Within r²SCAN+D3(BJ), a sheet of HfPt2S6 (P-31m) (1 layer) is found to have an electron effective mass of 1.08 m_0.
monoclinic Hg3Mg3Se5S (Cm, no. 8) was studied in AM05, where its electron effective mass equals 0.06 m_0.